Relaxed structures from a DFT study of a regular Al-Sn bond near the interface of amorphous Al2O3 on SnO(001)

They can include metastable forms and reference structures, such as a clean host or a free molecule. Learned potentials proposed many of the starting structures, and made any amorphous part.

A reaction's end (Al50H3NO123Sn48), relaxed in r2SCAN+rVV10:
225
Lattice="10.7281 0 0 0 10.7281 0 0 0 28.4067" pbc="T T T"
Sn 9.894 4.682 1.648
Sn 7.056 1.911 1.685
Sn 1.723 1.978 1.711
Sn 4.481 4.561 1.679
Sn 7.096 7.321 1.658
Sn 9.665 10.073 1.658
Sn 1.784 7.382 1.833
Sn 4.276 9.937 1.887
O 8.505 3.318 2.719
O 0.28 0.693 2.826
O 5.854 5.894 2.821
O 3.171 5.96 2.811
O 8.537 6.005 2.796
O 0.31 8.751 2.798
O 5.639 0.53 2.864
O 5.816 3.211 2.927
O 3.142 3.278 2.911
O 0.448 3.376 2.918
O 0.506 6.069 2.898
O 5.675 8.568 2.867
O 8.365 8.694 2.86
O 2.943 0.604 2.967
O 8.306 0.656 2.956
O 2.991 8.625 3.139
Sn 9.741 2.016 3.99
Sn 1.809 4.644 4.03
Sn 7.198 4.607 3.952
Sn 9.762 7.366 3.976
Sn 7.033 9.977 4.033
Sn 4.405 1.93 4.062
Sn 4.465 7.208 4.058
Sn 1.568 10.052 4.075
Sn 7.098 1.849 6.507
Sn 1.74 1.877 6.501
Sn 4.494 4.509 6.508
Sn 9.851 4.579 6.488
Sn 1.722 7.242 6.502
Sn 7.088 7.217 6.503
Sn 4.334 9.873 6.511
Sn 9.688 9.938 6.505
O 5.69 0.473 7.608
O 0.329 0.556 7.613
O 3.151 3.178 7.646
O 8.517 3.216 7.595
O 3.13 5.862 7.588
O 8.494 5.899 7.624
O 5.672 8.52 7.641
O 0.304 8.601 7.618
O 3.004 0.499 7.675
O 8.368 0.538 7.726
O 0.461 3.239 7.67
O 5.832 3.159 7.714
O 5.82 5.843 7.687
O 0.453 5.921 7.695
O 2.997 8.546 7.72
O 8.358 8.579 7.677
Sn 4.422 1.817 8.803
Sn 9.786 1.885 8.784
Sn 1.806 4.548 8.785
Sn 7.181 4.526 8.797
Sn 4.4 7.182 8.797
Sn 9.765 7.243 8.796
Sn 1.648 9.911 8.793
Sn 7.012 9.887 8.809
Sn 1.785 1.75 11.229
Sn 9.871 4.428 11.243
Sn 1.758 7.14 11.201
Sn 7.118 1.74 11.335
Sn 4.573 4.417 11.256
Sn 4.326 9.772 11.347
Sn 9.651 9.893 11.274
Sn 6.983 7.136 11.367
O 3.116 5.732 12.201
O 0.323 0.472 12.319
O 3.245 3.056 12.336
O 0.223 8.507 12.343
O 5.697 0.388 12.448
O 0.541 3.139 12.403
O 8.583 3.107 12.392
O 0.466 5.835 12.436
O 8.5 5.8 12.389
O 2.903 8.473 12.448
O 3.007 0.417 12.491
O 5.894 3.062 12.538
O 8.365 0.417 12.567
O 5.809 5.732 12.562
O 5.618 8.444 12.567
O 8.306 8.453 12.559
Sn 9.77 7.137 13.363
Sn 1.914 4.422 13.465
Sn 4.426 1.75 13.63
Sn 9.855 1.806 13.605
Sn 7.213 4.406 13.649
Sn 1.619 9.832 13.578
Sn 4.332 7.037 13.692
Sn 6.986 9.822 13.685
O 10.51 4.609 15.623
N 6.292 6.862 15.704
Al 10.446 6.566 15.876
H 7.286 6.934 15.899
O 1.549 6.296 16.042
H 5.977 6.015 16.186
H 5.838 7.645 16.168
O 3.176 8.817 16.426
Al 1.417 4.567 16.506
O 0.158 8.241 16.655
O 8.992 6.11 16.945
Al 1.938 7.754 16.932
O 2.653 3.541 17.032
Al 9.582 4.431 17.113
O 8.938 0.1 17.308
O 0.614 1.677 17.308
O 8.686 3.019 17.59
O 5.923 4.172 17.65
Al 9.925 9.342 17.626
Al 3.918 9.839 17.586
Al 2.24 2.06 17.81
O 3.439 0.755 17.891
Al 9.751 1.573 17.884
O 0.342 4.748 18.05
O 8.364 8.587 17.956
O 5.707 9.452 17.977
Al 7.386 10.274 18.179
Al 7.017 3.042 18.373
Al 8.42 6.904 18.419
O 4.444 6.736 18.5
O 1.788 7.145 18.641
O 6.747 1.297 18.698
O 6.828 6.712 18.993
Al 5.587 7.97 19.011
Al 5.81 5.214 19.057
O 3.11 9.365 19.106
O 0.028 9.475 19.203
Al 0.553 5.954 19.364
O 9.637 1.286 19.605
O 9.511 6.212 19.605
O 2.248 1.994 19.676
Al 3.285 6.206 19.689
Al 3.057 0.327 19.823
O 7.122 4.119 19.821
Al 1.631 8.62 19.928
O 7.721 10.168 19.965
O 1.943 5.058 20.191
O 4.615 5.193 20.442
Al 9.582 10.128 20.447
Al 6.469 0.833 20.472
O 4.604 0.633 20.657
O 5.712 8.468 20.729
Al 2.138 3.353 20.812
O 0.591 7.322 20.773
O 3.037 7.404 21.031
Al 10.025 2.074 21.083
O 1.927 10.046 21.086
O 8.977 8.513 21.301
O 6.281 2.343 21.438
Al 9.454 6.723 21.375
Al 7.268 9.054 21.548
O 0.615 3.105 21.604
Al 7.284 3.927 21.595
O 10.095 0.446 21.837
O 3.601 3.213 21.809
O 8.887 3.194 21.837
O 7.901 5.848 21.909
Al 4.487 7.972 21.927
Al 4.659 1.836 21.98
O 6.9 0.001 22.11
Al 1.521 6.477 22.081
Al 4.377 4.888 22.236
O 10.618 5.635 22.361
O 5.021 6.541 22.741
Al 2.122 9.535 22.749
Al 10.145 3.951 22.941
O 2.662 5.333 22.901
O 6.048 4.369 23.024
O 3.881 9.263 22.976
O 6.95 8.28 23.109
Al 6.764 6.386 23.158
O 1.518 7.897 23.229
Al 7.414 0.649 23.631
Al 10.528 0.618 23.553
O 4.415 1.118 23.568
O 10.522 2.338 23.935
O 1.392 10.664 23.852
O 7.317 2.308 24.134
O 8.977 10.717 24.137
O 9.138 4.441 24.35
Al 4.69 10.016 24.375
Al 2.679 4.863 24.634
Al 5.889 3.391 24.691
O 4.023 3.712 24.655
O 6.439 10.435 24.835
O 7.171 6.664 24.865
Al 1.466 7.487 24.938
Al 6.958 8.477 24.916
Al 3.759 1.868 25.109
O 1.094 4.338 25.196
O 5.159 8.438 25.262
Al 8.413 3.02 25.439
O 2.907 6.476 25.409
O 10.69 6.761 25.464
Al 0.513 2.58 25.585
O 2.121 1.875 25.715
Al 10.108 5.066 25.71
O 3.624 10.649 25.65
Al 1.709 0.039 25.828
O 1.445 8.951 25.817
O 5.32 2.072 25.901
O 7.009 4.058 25.917
Al 9.12 10.634 25.928
O 10.716 0.628 25.984
O 8.491 8.897 26.038
Al 4.338 7.237 26.302
Al 6.343 0.777 26.446
O 8.047 1.222 26.431
Al 7.085 5.741 26.366
O 9.879 3.36 26.46
Al 9.611 7.586 26.678
O 8.795 6.007 26.871
O 5.556 6.243 26.996
O 3.438 8.266 27.435
Al 3.905 10.021 27.416
Al 1.619 8.713 27.608
O 5.551 10.527 27.599
O 2.148 10.434 27.703
O 10.694 8.188 27.892

A reaction's end (Al50H3NO123Sn48), relaxed in r2SCAN+rVV10:
225
Lattice="10.7281 0 0 0 10.7281 0 0 0 28.4067" pbc="T T T"
Sn 7.087 2.027 1.584
Sn 1.767 2.066 1.646
Sn 4.521 4.673 1.591
Sn 9.979 4.801 1.564
Sn 7.177 7.455 1.563
Sn 9.75 10.167 1.579
Sn 1.863 7.476 1.843
Sn 4.321 10.036 1.853
O 8.548 3.443 2.597
O 5.93 6.014 2.7
O 8.617 6.131 2.699
O 5.679 0.648 2.797
O 0.326 0.792 2.781
O 8.348 0.78 2.837
O 5.858 3.331 2.843
O 3.177 3.377 2.833
O 3.251 6.059 2.786
O 5.765 8.688 2.801
O 8.451 8.816 2.79
O 0.392 8.858 2.77
O 2.985 0.711 2.919
O 0.493 3.47 2.856
O 0.58 6.16 2.873
O 3.072 8.717 3.135
Sn 7.262 4.729 3.835
Sn 9.769 2.132 3.893
Sn 9.823 7.474 3.913
Sn 7.108 10.104 3.944
Sn 4.455 2.052 3.985
Sn 1.866 4.724 3.978
Sn 4.575 7.309 3.995
Sn 1.626 10.169 4.035
Sn 1.771 2.023 6.381
Sn 7.127 1.992 6.373
Sn 4.555 4.652 6.377
Sn 9.92 4.712 6.361
Sn 1.867 7.386 6.379
Sn 7.232 7.36 6.363
Sn 4.439 10.025 6.383
Sn 9.798 10.074 6.375
O 5.745 0.622 7.524
O 0.384 0.696 7.518
O 3.064 0.653 7.521
O 3.166 3.333 7.515
O 8.532 3.356 7.452
O 3.255 6.014 7.509
O 5.939 5.988 7.508
O 8.614 6.038 7.529
O 0.573 6.06 7.53
O 0.463 8.742 7.477
O 5.835 8.675 7.484
O 8.42 0.672 7.552
O 5.848 3.305 7.596
O 0.481 3.378 7.571
O 3.158 8.694 7.611
O 8.517 8.713 7.568
Sn 4.452 1.972 8.676
Sn 9.813 2.022 8.651
Sn 1.874 4.695 8.661
Sn 7.243 4.669 8.654
Sn 4.563 7.334 8.656
Sn 9.914 7.384 8.655
Sn 7.123 10.03 8.666
Sn 1.76 10.059 8.666
Sn 9.924 4.546 11.017
Sn 2.038 7.345 11.04
Sn 9.824 10.092 11.03
Sn 1.776 1.939 11.105
Sn 7.1 1.924 11.124
Sn 4.599 4.597 11.111
Sn 7.211 7.297 11.077
Sn 4.452 9.985 11.17
O 0.638 5.967 12.036
O 0.532 8.707 12.069
O 0.36 0.643 12.239
O 8.402 0.588 12.243
O 3.177 3.272 12.199
O 8.513 3.267 12.179
O 6.016 5.921 12.25
O 8.718 5.936 12.214
O 3.326 5.981 12.233
O 5.906 8.624 12.238
O 8.623 8.653 12.24
O 3.045 0.601 12.287
O 5.732 0.573 12.335
O 0.465 3.303 12.299
O 5.836 3.25 12.375
O 3.21 8.646 12.418
Sn 10.032 7.309 13.006
Sn 9.82 1.967 13.438
Sn 1.902 4.632 13.352
Sn 7.256 4.56 13.42
Sn 7.155 9.992 13.413
Sn 4.415 1.94 13.486
Sn 4.601 7.275 13.483
Sn 1.752 10.003 13.455
H 0.561 7.193 14.284
N 8.908 7.248 14.85
H 8.022 6.751 14.909
H 8.713 8.188 15.195
O 10.415 4.543 15.708
Al 10.308 6.501 15.97
O 1.455 6.171 16.221
O 3.062 8.718 16.493
Al 1.3 4.469 16.634
O 0.088 8.161 16.756
O 2.512 3.346 16.96
Al 1.848 7.651 17.042
O 8.929 5.946 17.147
Al 9.508 4.301 17.222
O 0.519 1.475 17.388
O 8.842 10.688 17.391
O 8.597 2.88 17.649
Al 3.841 9.707 17.654
Al 2.147 1.909 17.843
O 5.766 3.968 17.778
Al 9.854 9.226 17.75
O 3.372 0.63 17.953
Al 9.653 1.436 17.961
O 8.3 8.455 18.088
O 5.632 9.332 18.055
O 0.27 4.562 18.185
Al 7.305 10.138 18.279
Al 6.934 2.907 18.464
O 4.344 6.627 18.575
Al 8.344 6.769 18.56
O 6.677 1.164 18.787
O 1.694 7.045 18.755
Al 5.719 5.078 19.122
O 6.729 6.577 19.059
Al 5.505 7.844 19.073
O 3.037 9.252 19.187
O 10.687 9.377 19.316
Al 0.478 5.829 19.464
O 9.542 1.181 19.688
O 2.186 1.894 19.721
O 9.452 6.1 19.745
Al 3.213 6.11 19.786
Al 2.998 0.223 19.885
O 7.08 4.017 19.89
Al 1.556 8.519 20.024
O 7.654 10.052 20.062
O 1.883 4.953 20.278
O 4.55 5.093 20.531
Al 9.513 10.027 20.55
Al 6.404 0.724 20.556
O 4.539 0.532 20.733
O 5.651 8.353 20.798
Al 2.076 3.241 20.872
O 0.527 7.228 20.893
Al 9.956 1.982 21.15
O 2.975 7.301 21.131
O 1.872 9.953 21.17
O 8.919 8.419 21.412
O 6.223 2.244 21.511
Al 9.413 6.634 21.493
Al 7.201 8.951 21.621
O 0.552 3.004 21.667
Al 7.229 3.834 21.664
O 10.042 0.361 21.918
O 3.531 3.11 21.885
O 8.828 3.096 21.929
Al 4.598 1.741 22.049
O 7.851 5.75 22.004
Al 4.435 7.869 22.008
Al 1.471 6.383 22.182
O 6.835 10.63 22.194
Al 4.314 4.786 22.319
O 10.573 5.535 22.476
O 4.961 6.438 22.832
Al 2.076 9.441 22.829
Al 10.091 3.851 23.024
O 2.608 5.234 22.998
O 3.836 9.17 23.05
O 5.991 4.266 23.1
Al 6.705 6.291 23.237
O 6.881 8.184 23.184
O 1.476 7.806 23.326
Al 10.49 0.537 23.625
O 4.372 1.029 23.642
Al 7.376 0.563 23.697
O 1.349 10.574 23.933
O 10.492 2.254 24.02
O 7.274 2.217 24.217
O 8.94 10.636 24.212
O 9.097 4.344 24.445
Al 4.653 9.931 24.435
O 3.979 3.621 24.738
Al 2.634 4.77 24.728
Al 5.845 3.3 24.762
O 7.129 6.574 24.94
O 6.403 10.348 24.902
Al 1.428 7.396 25.03
Al 6.917 8.389 24.986
Al 3.716 1.779 25.181
O 1.055 4.248 25.311
O 5.121 8.353 25.331
Al 8.368 2.93 25.525
O 2.87 6.385 25.501
O 10.651 6.669 25.559
Al 0.471 2.489 25.676
O 3.586 10.561 25.714
O 2.081 1.785 25.791
Al 10.073 4.971 25.799
O 1.399 8.863 25.902
Al 1.667 10.68 25.897
O 5.276 1.981 25.977
O 6.958 3.969 25.997
Al 9.084 10.546 26.001
O 10.677 0.544 26.068
O 8.452 8.81 26.107
Al 7.045 5.654 26.437
Al 4.306 7.157 26.373
Al 6.311 0.688 26.496
O 8.012 1.136 26.505
O 9.832 3.266 26.555
Al 9.567 7.501 26.758
O 8.748 5.921 26.957
O 5.528 6.174 27.086
O 3.414 8.195 27.498
Al 3.874 9.944 27.465
O 5.535 10.426 27.647
Al 1.582 8.637 27.689
O 2.113 10.36 27.77
O 10.643 8.114 27.976

A reaction's end (Al50H3NO123Sn48), relaxed in r2SCAN+rVV10:
225
Lattice="10.7281 0 0 0 10.7281 0 0 0 28.4067" pbc="T T T"
Sn 9.886 4.663 1.648
Sn 7.05 1.892 1.686
Sn 1.716 1.961 1.709
Sn 4.475 4.542 1.679
Sn 7.09 7.301 1.659
Sn 9.657 10.056 1.657
Sn 1.777 7.363 1.828
Sn 4.271 9.919 1.884
O 8.498 3.3 2.721
O 0.274 0.676 2.825
O 3.163 5.941 2.809
O 5.846 5.874 2.821
O 8.53 5.986 2.797
O 0.304 8.733 2.794
O 5.635 0.51 2.864
O 5.809 3.192 2.927
O 3.135 3.26 2.911
O 0.441 3.359 2.916
O 0.499 6.052 2.896
O 5.669 8.549 2.866
O 8.359 8.676 2.859
O 2.938 0.585 2.964
O 8.301 0.638 2.958
O 2.985 8.607 3.133
Sn 9.736 1.998 3.99
Sn 1.802 4.628 4.028
Sn 7.191 4.589 3.953
Sn 9.757 7.349 3.974
Sn 7.027 9.958 4.033
Sn 4.398 1.911 4.061
Sn 4.457 7.19 4.056
Sn 1.563 10.033 4.071
Sn 7.092 1.831 6.505
Sn 1.734 1.859 6.499
Sn 4.487 4.49 6.505
Sn 9.843 4.562 6.486
Sn 1.715 7.225 6.499
Sn 7.081 7.199 6.5
Sn 4.328 9.855 6.508
Sn 9.683 9.921 6.502
O 0.324 0.54 7.611
O 5.685 0.455 7.605
O 3.144 3.16 7.644
O 8.51 3.199 7.593
O 3.123 5.844 7.585
O 8.487 5.882 7.622
O 5.666 8.501 7.638
O 0.298 8.584 7.615
O 2.998 0.481 7.672
O 8.362 0.521 7.724
O 5.825 3.141 7.711
O 0.454 3.223 7.666
O 5.812 5.825 7.684
O 0.445 5.905 7.693
O 2.991 8.528 7.717
O 8.352 8.562 7.673
Sn 4.415 1.799 8.8
Sn 9.78 1.869 8.782
Sn 1.799 4.53 8.782
Sn 7.174 4.508 8.795
Sn 4.394 7.164 8.794
Sn 9.759 7.227 8.793
Sn 1.642 9.894 8.791
Sn 7.006 9.869 8.806
Sn 1.778 1.736 11.226
Sn 9.864 4.416 11.24
Sn 1.75 7.125 11.195
Sn 7.112 1.725 11.331
Sn 4.565 4.4 11.252
Sn 4.32 9.757 11.342
Sn 9.645 9.882 11.27
Sn 6.977 7.121 11.363
O 3.108 5.716 12.196
O 0.317 0.46 12.316
O 3.238 3.041 12.335
O 0.216 8.495 12.336
O 5.691 0.372 12.443
O 0.534 3.127 12.399
O 8.575 3.094 12.387
O 0.459 5.823 12.433
O 8.493 5.788 12.388
O 2.897 8.457 12.442
O 3.002 0.401 12.485
O 5.887 3.046 12.534
O 8.36 0.405 12.564
O 5.802 5.716 12.556
O 5.612 8.428 12.563
O 8.299 8.441 12.552
Sn 9.764 7.127 13.359
Sn 1.906 4.41 13.461
Sn 4.42 1.733 13.626
Sn 9.848 1.794 13.602
Sn 7.206 4.392 13.645
Sn 1.613 9.817 13.572
Sn 4.325 7.022 13.685
Sn 6.979 9.808 13.681
O 10.507 4.611 15.62
N 6.282 6.851 15.7
Al 10.443 6.568 15.871
H 7.273 6.946 15.898
O 1.546 6.298 16.037
H 5.983 5.995 16.178
H 5.807 7.621 16.162
O 3.174 8.819 16.422
Al 1.414 4.569 16.501
O 0.156 8.244 16.65
O 8.99 6.113 16.94
Al 1.935 7.756 16.927
O 2.651 3.545 17.029
Al 9.58 4.435 17.11
O 8.936 0.103 17.304
O 0.613 1.679 17.304
O 8.684 3.022 17.586
O 5.923 4.177 17.645
Al 9.923 9.345 17.621
Al 3.916 9.842 17.581
Al 2.239 2.063 17.806
O 3.438 0.758 17.886
Al 9.749 1.576 17.879
O 0.34 4.752 18.046
O 8.362 8.59 17.951
O 5.705 9.456 17.974
Al 7.383 10.277 18.175
Al 7.015 3.046 18.369
Al 8.418 6.908 18.415
O 4.442 6.741 18.496
O 1.786 7.149 18.636
O 6.745 1.301 18.694
O 6.826 6.716 18.99
Al 5.585 7.974 19.006
Al 5.808 5.218 19.053
O 3.107 9.369 19.101
O 0.026 9.479 19.198
Al 0.551 5.958 19.359
O 9.635 1.289 19.6
O 9.51 6.216 19.6
O 2.246 1.997 19.672
Al 3.283 6.21 19.685
Al 3.055 0.33 19.819
O 7.12 4.123 19.817
Al 1.628 8.624 19.923
O 7.719 10.172 19.96
O 1.941 5.062 20.186
O 4.613 5.197 20.437
Al 9.58 10.132 20.443
Al 6.467 0.836 20.468
O 4.602 0.636 20.652
O 5.71 8.472 20.725
Al 2.136 3.357 20.807
O 0.589 7.326 20.769
O 3.035 7.408 21.026
Al 10.023 2.077 21.078
O 1.925 10.051 21.082
O 8.976 8.517 21.297
O 6.279 2.346 21.434
Al 9.453 6.727 21.371
Al 7.266 9.058 21.544
O 0.613 3.108 21.599
Al 7.282 3.93 21.591
O 10.093 0.45 21.833
O 3.599 3.217 21.804
O 8.886 3.198 21.832
O 7.899 5.852 21.905
Al 4.485 7.976 21.923
Al 4.657 1.84 21.975
O 6.899 0.005 22.105
Al 1.52 6.481 22.075
Al 4.375 4.892 22.231
O 10.617 5.639 22.357
O 5.02 6.545 22.736
Al 2.12 9.539 22.745
Al 10.143 3.955 22.937
O 2.661 5.337 22.897
O 6.046 4.373 23.02
O 3.879 9.267 22.972
O 6.949 8.284 23.105
Al 6.763 6.39 23.154
O 1.516 7.901 23.224
Al 10.526 0.622 23.549
Al 7.412 0.652 23.627
O 4.414 1.122 23.564
O 1.39 10.668 23.847
O 10.521 2.342 23.931
O 7.315 2.312 24.129
O 8.975 10.721 24.133
O 9.136 4.445 24.346
Al 4.688 10.02 24.37
Al 2.678 4.866 24.629
Al 5.887 3.395 24.686
O 4.021 3.715 24.65
O 6.437 10.439 24.831
O 7.17 6.668 24.86
Al 1.464 7.491 24.932
Al 6.957 8.481 24.911
Al 3.758 1.872 25.105
O 1.092 4.341 25.191
O 5.157 8.442 25.257
Al 8.411 3.023 25.434
O 2.905 6.479 25.403
O 10.688 6.765 25.459
Al 0.511 2.584 25.58
O 3.622 10.653 25.646
O 2.119 1.879 25.711
Al 10.107 5.069 25.705
Al 1.707 0.043 25.822
O 1.443 8.955 25.811
O 5.318 2.075 25.897
O 7.007 4.061 25.912
Al 9.118 10.637 25.924
O 10.715 0.632 25.979
O 8.489 8.901 26.033
Al 4.336 7.24 26.296
Al 6.341 0.78 26.442
O 8.045 1.226 26.427
Al 7.083 5.745 26.362
O 9.877 3.363 26.455
Al 9.609 7.589 26.673
O 8.793 6.011 26.866
O 5.554 6.246 26.991
O 3.436 8.268 27.429
Al 3.904 10.023 27.411
Al 1.618 8.715 27.601
O 5.548 10.531 27.595
O 2.147 10.436 27.699
O 10.693 8.19 27.887

A reaction's end (Al50H3NO123Sn48), relaxed in r2SCAN+rVV10:
225
Lattice="10.7281 0 0 0 10.7281 0 0 0 28.4067" pbc="T T T"
Sn 6.986 2.075 1.6
Sn 4.412 4.762 1.62
Sn 9.869 4.821 1.586
Sn 7.09 7.498 1.583
Sn 9.676 10.186 1.598
Sn 1.665 2.126 1.663
Sn 1.788 7.536 1.862
Sn 4.251 10.114 1.862
O 8.431 3.462 2.64
O 5.83 6.089 2.739
O 8.519 6.148 2.727
O 5.596 0.725 2.837
O 0.239 0.823 2.79
O 8.267 0.794 2.819
O 5.741 3.407 2.842
O 3.06 3.456 2.844
O 3.156 6.138 2.846
O 5.695 8.761 2.817
O 8.38 8.837 2.82
O 0.323 8.886 2.806
O 2.902 0.786 2.924
O 0.379 3.502 2.89
O 0.487 6.197 2.854
O 3.004 8.807 3.143
Sn 9.668 2.152 3.913
Sn 7.153 4.775 3.863
Sn 9.737 7.497 3.933
Sn 4.351 2.13 4
Sn 1.754 4.785 4.001
Sn 4.489 7.395 4.027
Sn 7.029 10.149 3.962
Sn 1.55 10.229 4.052
Sn 1.661 2.106 6.425
Sn 7.02 2.052 6.411
Sn 4.432 4.749 6.418
Sn 9.797 4.747 6.407
Sn 7.097 7.416 6.408
Sn 1.724 7.468 6.417
Sn 4.321 10.125 6.421
Sn 9.684 10.109 6.414
O 0.275 0.751 7.536
O 8.423 3.383 7.513
O 3.112 6.121 7.539
O 5.702 8.761 7.522
O 5.64 0.708 7.578
O 8.315 0.702 7.578
O 2.961 0.762 7.568
O 0.369 3.432 7.643
O 3.052 3.442 7.559
O 5.737 3.391 7.613
O 0.432 6.115 7.56
O 5.796 6.076 7.578
O 8.477 6.067 7.552
O 8.385 8.748 7.612
O 0.33 8.793 7.558
O 3.019 8.804 7.628
Sn 4.344 2.072 8.719
Sn 9.702 2.054 8.697
Sn 7.118 4.728 8.701
Sn 1.75 4.783 8.706
Sn 4.41 7.436 8.692
Sn 9.771 7.422 8.703
Sn 1.641 10.147 8.713
Sn 7.004 10.092 8.703
Sn 9.787 4.548 11.13
Sn 4.477 4.721 11.137
Sn 6.987 7.381 11.066
Sn 1.829 7.476 11.12
Sn 1.645 2.028 11.197
Sn 7.024 2.018 11.197
Sn 4.268 10.134 11.196
Sn 9.694 10.15 11.154
O 0.462 6.065 12.083
O 3.083 3.411 12.221
O 3.162 6.144 12.207
O 8.378 8.63 12.208
O 5.689 8.743 12.208
O 8.261 0.58 12.268
O 0.271 0.693 12.34
O 8.422 3.292 12.349
O 8.493 5.946 12.259
O 5.836 6.045 12.327
O 5.598 0.708 12.355
O 2.932 0.754 12.383
O 5.746 3.384 12.398
O 0.332 8.722 12.42
O 3.012 8.816 12.449
O 0.37 3.368 12.458
Sn 9.756 7.311 13.058
Sn 1.806 4.747 13.405
Sn 6.95 10.071 13.411
Sn 4.32 2.091 13.533
Sn 7.103 4.677 13.511
Sn 4.428 7.405 13.497
Sn 9.751 2.059 13.64
Sn 1.649 10.143 13.589
H 10.451 6.144 14.366
N 9.04 7.976 14.987
H 8.082 7.657 15.132
H 9.012 8.981 15.143
O 10.591 3.928 15.676
Al 10.333 6.828 15.944
O 1.347 6.147 16.178
O 3.226 8.596 16.46
Al 1.338 4.373 16.579
O 0.314 8.297 16.766
O 9.092 5.93 16.933
O 2.601 3.327 17.002
Al 1.984 7.569 17.026
Al 9.62 4.224 17.082
O 0.637 1.311 17.422
O 8.926 10.685 17.362
O 8.678 2.859 17.64
Al 3.944 9.646 17.615
O 5.861 3.916 17.729
Al 2.249 1.85 17.825
Al 9.997 9.283 17.756
O 3.484 0.572 17.91
Al 9.752 1.428 17.946
O 8.462 8.42 18.012
O 5.741 9.275 18.016
O 0.319 4.533 18.13
Al 7.403 10.105 18.242
Al 7.023 2.861 18.436
Al 8.464 6.72 18.416
O 4.442 6.561 18.547
O 1.801 6.966 18.72
O 6.761 1.115 18.76
O 6.846 6.519 18.912
Al 5.616 7.778 19.018
Al 5.804 5.031 19.069
O 3.111 9.196 19.134
O 0.055 9.345 19.337
Al 0.561 5.762 19.411
O 9.527 6.071 19.648
O 9.604 1.143 19.668
O 2.289 1.827 19.702
Al 3.297 6.045 19.751
Al 3.087 0.158 19.853
O 7.144 3.973 19.861
Al 1.649 8.459 20
O 7.74 9.985 20.021
O 1.963 4.887 20.239
Al 6.49 0.669 20.522
O 4.64 5.043 20.496
Al 9.591 9.971 20.546
O 4.629 0.465 20.702
O 5.746 8.266 20.75
Al 2.156 3.18 20.84
O 0.604 7.16 20.839
Al 10.031 1.931 21.128
O 3.052 7.248 21.089
O 1.976 9.892 21.142
Al 9.481 6.579 21.42
O 9 8.364 21.393
O 6.303 2.187 21.482
O 0.631 2.95 21.637
Al 7.301 3.783 21.628
Al 7.28 8.888 21.587
O 10.123 0.312 21.899
O 3.614 3.058 21.853
O 8.901 3.05 21.898
Al 4.676 1.683 22.012
O 7.919 5.706 21.951
Al 4.517 7.811 21.966
Al 1.537 6.325 22.143
O 6.925 10.571 22.154
Al 4.39 4.732 22.284
O 10.636 5.482 22.421
O 5.032 6.382 22.799
Al 2.158 9.386 22.802
Al 10.162 3.804 22.989
O 2.678 5.182 22.962
O 3.918 9.109 23.017
O 6.072 4.217 23.068
O 6.94 8.131 23.15
Al 6.777 6.234 23.198
O 1.547 7.751 23.289
Al 10.563 0.487 23.61
O 4.445 0.974 23.607
Al 7.444 0.51 23.664
O 1.426 10.522 23.9
O 10.561 2.209 23.987
O 7.346 2.165 24.188
O 9.005 10.586 24.182
O 9.166 4.299 24.41
Al 4.723 9.876 24.407
Al 5.918 3.249 24.73
O 4.053 3.574 24.702
Al 2.709 4.726 24.694
O 7.193 6.521 24.904
O 6.469 10.297 24.871
Al 1.499 7.347 24.997
Al 6.978 8.335 24.953
Al 3.787 1.729 25.142
O 1.126 4.206 25.275
O 5.186 8.304 25.314
Al 8.439 2.883 25.492
O 2.941 6.338 25.476
O 10.719 6.624 25.523
Al 0.543 2.449 25.639
O 3.655 10.514 25.682
O 2.151 1.74 25.751
Al 10.14 4.928 25.763
O 5.345 1.93 25.943
O 1.477 8.814 25.869
Al 1.736 10.633 25.857
O 0.014 0.493 26.017
O 7.029 3.92 25.966
Al 9.145 10.496 25.969
O 8.509 8.76 26.069
Al 7.109 5.606 26.404
Al 4.368 7.114 26.362
Al 6.374 0.634 26.472
O 8.076 1.083 26.485
O 9.904 3.221 26.52
Al 9.628 7.457 26.716
O 8.812 5.878 26.921
O 5.596 6.126 27.061
Al 3.931 9.908 27.44
O 3.474 8.153 27.496
O 5.591 10.381 27.63
Al 1.634 8.608 27.662
O 2.169 10.329 27.726
O 10.692 8.089 27.931
